Computed values

hafnium carbide HfC (I4/mmm), fluorine at the carbon position (FC), biaxial ε∥ = +1% on (001), doping level 1/16 / PBEsol / density of states within about 0.4 eV of the Fermi level: 0.196 states/eV per atom
magnesium copper tin antimonide Mg2Cu2SnSb (Pmn2_1) / PBEsol / density of states within about 0.4 eV of the Fermi level: 0.260 states/eV per atom
Pt (Fm-3m), neutral vacancy (VPt), 27-atom supercell / PBEsol / density of states within about 0.4 eV of the Fermi level: 1.435 states/eV per atom
Ta5NbHgSn (Pmm2) / PBE (remark: doubtful) / density of states within about 0.4 eV of the Fermi level: 1.201 states/eV per atom
ZrNbN2 (P-6m2), neutral B interstitial, 36-atom cell / PBE / density of states within about 0.4 eV of the Fermi level: 0.329 states/eV per atom
ordered W0.5Mo0.5N (P6_3/mmc), oxygen at the nitrogen position (ON), 25% O-doped / LAK / density of states within about 0.4 eV of the Fermi level: 0.411 states/eV per atom
rock salt ZrN (Fm-3m), neutral oxygen in an interstitial position (O_i), 32-atom supercell / WC / density of states within about 0.4 eV of the Fermi level: 0.316 states/eV per atom
CuGaGe2O6 (R3), In substituting for Ge (site 1 of 2), 1 in 8 / PBE / density of states within about 0.4 eV of the Fermi level: 0.189 states/eV per atom
hafnium tungsten aluminum carbide HfW3Al2C2 (P3m1), neutral hafnium on the tungsten site (HfW) (site 3 of 3), 32-atom supercell / LDA / density of states within about 0.4 eV of the Fermi level: 0.431 states/eV per atom
tungsten rhenium sulfide W3ReS8 (Pmm2), chlorine at the sulfur position (ClS) (site 4 of 4), 6.25% Cl-doped / GFN1-xTB (tight binding) / density of states within about 0.4 eV of the Fermi level: 0.180 states/eV per atom
ordered In0.75Ga0.25Sb (R3m) / optB88-vdW / density of states within about 0.4 eV of the Fermi level: 0.075 states/eV per atom
Cd3PbS2Se2 (I4/mmm) / r2SCAN / density of states within about 0.4 eV of the Fermi level: 0.077 states/eV per atom
Ga3AlN3As (P3m1), oxygen at the nitrogen position (ON) (site 3 of 3), 1 of 12 replaced / PBE / density of states within about 0.4 eV of the Fermi level: 0.144 states/eV per atom
WMoRu6 (P-6m2), Ag substituting for Ru (site 1 of 2), 16.7% Ag / WC / density of states within about 0.4 eV of the Fermi level: 0.787 states/eV per atom
ordered PtS0.5Se1.5 (P3m1), iodine at the selenium position (ISe) (site 3 of 3), 8.33% I-doped / PBE+rVV10L / density of states within about 0.4 eV of the Fermi level: 0.303 states/eV per atom
intermetallic AuGaAl (I-4m2), neutral aluminum on the gallium site (AlGa), biaxially strained by +4.5% in the (001) plane, cell of 24 atoms / PBEsol / density of states within about 0.4 eV of the Fermi level: 0.299 states/eV per atom
GeFe2O4 (I4_1/amd), antimony at the germanium position (SbGe), 1 of 4 replaced / vdW-DF2 / density of states within about 0.4 eV of the Fermi level: 0.492 states/eV per atom / spin polarisation near the Fermi level: -85.84 % / net spin moment of the cell: 31.63 μB / largest spin moment on one atom: 3.517 μB
intermetallic Ca2Mg3In (R-3m), cadmium at the magnesium position (CdMg), 1 of 12 replaced / WC / density of states within about 0.4 eV of the Fermi level: 0.593 states/eV per atom
tantalum lead sulfide TaPbS2 (P6_3/mmc), neutral tantalum interstitial (Ta_i), 32-atom supercell / PBEsol / density of states within about 0.4 eV of the Fermi level: 0.330 states/eV per atom
hafnium zirconium niobium oxide Hf2ZrNbO8 (Amm2) / r2SCAN (remark: doubtful) / density of states within about 0.4 eV of the Fermi level: 0.304 states/eV per atom
LaSb2As3 (P-6m2), neutral antimony vacancy (VSb), 24-atom supercell / r2SCAN / density of states within about 0.4 eV of the Fermi level: 0.364 states/eV per atom
NaZrAl4 (Pm) / PBEsol / density of states within about 0.4 eV of the Fermi level: 0.480 states/eV per atom
niobium vanadium oxide NbVO4 (Cmmm) / r²SCAN+rVV10 (remark: doubtful: the run may have ended in a false, metastable or unconverged electronic or spin state) / density of states within about 0.4 eV of the Fermi level: 0.388 states/eV per atom / spin polarisation near the Fermi level: 91.96 %
NbMo3S4Se4 (Pm), antimony at the selenium position (SbSe) (site 1 of 4), 25% Sb-doped / r2SCAN / density of states within about 0.4 eV of the Fermi level: 0.239 states/eV per atom
In2PSb (R3m), neutral Sb vacancy, 28-atom cell / PBEsol / density of states within about 0.4 eV of the Fermi level: 0.144 states/eV per atom
Ti2SiGe (P21/m) / r2SCAN / density of states within about 0.4 eV of the Fermi level: 0.417 states/eV per atom
scandium silver titanium nitride Sc2AgTiN4 (P-6m2), carbon at the nitrogen position (CN) (5-fold site), 25% C-doped / WC / density of states within about 0.4 eV of the Fermi level: 0.366 states/eV per atom
cobalt nickel silicide Co4NiSi10 (C2/m) / LDA / density of states within about 0.4 eV of the Fermi level: 0.296 states/eV per atom
intermetallic Ti2Mo5 (Fmmm), tantalum at the molybdenum position (TaMo) (next to 6 Mo and 2 Ti), 10% Ta-doped / PBE / density of states within about 0.4 eV of the Fermi level: 0.889 states/eV per atom
HfZrCN (P3m1), neutral nitrogen vacancy (VN), 36-atom supercell / PBE / density of states within about 0.4 eV of the Fermi level: 0.297 states/eV per atom
half-Heusler IrMnSb, neutral antimony interstitial (Sb_i), 24-atom supercell / PBEsol / density of states within about 0.4 eV of the Fermi level: 0.481 states/eV per atom / spin polarisation near the Fermi level: 25.63 % / net spin moment of the cell: 27.98 μB / largest spin moment on one atom: 3.525 μB
tantalum niobium tungsten carbide TaNbWC3 (I4mm), neutral tantalum on the niobium site (TaNb), 30-atom supercell / r2SCAN / density of states within about 0.4 eV of the Fermi level: 0.332 states/eV per atom